Q: What does HSEsol give for BTaO4 (F-43m)?
A: The average electron effective mass is 0.65 mₑ.

Task: estimate the MACE-MPA-0 (machine-learned potential) result for Sb4BNAs4 (I-4).
Answer: formation enthalpy 0.26 eV/atom

Task: estimate the PET-MAD-S 1.6+D3(BJ) (machine-learned potential) result for ordered GaAs0.2Sb0.8 (Cm, No. 8).
Answer: atomic volume 27.1 Å³/atom

Task: estimate the PBEsol result for LuYH4S4Cl2 (Pm, No. 6).
Answer: ε_s 8.4

Q: What does r²SCAN give for lithium bismuth antimonide (Li12BiSb3) (Pm-3m, No. 221)?
A: The average electron effective mass is 0.32 mₑ.

Task: estimate the r²SCAN result for SnHfGe2 (P3m1).
Answer: formation enthalpy 0.18 eV/atom

Q: What does PET-OMAD-S (machine-learned potential) give for HgCs2SiSe4 (I-4, No. 82)?
A: The elastic modulus C44 is 6.48 GPa, the Poisson's ratio ν_H in the Hill approximation is 0.363, the polycrystalline longitudinal sound velocity is 2.464 km/s, the S-wave velocity of the polycrystalline material is 1.141 km/s and the Θ_D (elastic) is 119.7 K.

Q: What does r²SCAN give for intermetallic PdRh2 (P-3m1, No. 164)?
A: The resistivity–mean free path product in the basal plane is 4.056 10⁻¹⁶ Ω m² and the ρλ figure of merit for c-axis transport is 5.413 10⁻¹⁶ Ω m².

Task: estimate the r²SCAN result for Al7NP6 (I-4m2, No. 119) (fixed Ga7NP6 cell).
Answer: lowest Γ-point phonon frequency excluding acoustic modes (imaginary reported as negative) 84.15 cm-1

Q: What does HSE06 give for BN (F-43m) (+2.4% uniaxial strain along [001])?
A: The computed bandgap energy is 5.53 eV.
Experiment gives unstrained BN (zincblende, F-43m) a band gap of 6.4 eV (300 K, indirect).

Task: estimate the MS-PBEl result for AgBSnO4 (I-4, No. 82).
Answer: average electron effective mass 0.32 mₑ

Task: estimate the PBEsol result for GeSnO3 (R-3c, No. 167).
Answer: lowest Γ-point phonon frequency excluding acoustic modes (imaginary reported as negative) -129.3 cm-1, mean high-frequency relative permittivity 6.821, n_∞ (orientational average) 2.612 and Δn (n_e − n_o) -0.090